Computed values

r2SCAN run on WRu4B7 (P-6m2) finished: net magnetic moment = 0.00 μB per atom
r2SCAN run on CeRh₂B₂C (No. 139) finished: net magnetic moment = 0.00 μB per atom